Simulation summary

dried non-crystalline SiO2 with strained, surface-exposed Si and free OH at an areal density of 1.4 nm⁻², C atom (bonded to 2 C and N) of intact adsorbed aniline, coverage 0.69 per nm²; r2SCAN ΔSCF on r2SCAN+rVV10 geometries (remark: its lab check passed, but had no case like this; one small patch, and a learned potential made the glass; the surface is metastable, as it has a lower form); E_B(C 1s) (adsorbate-free surface E_vac = 0, calibrated to one experimental line) 292.13 eV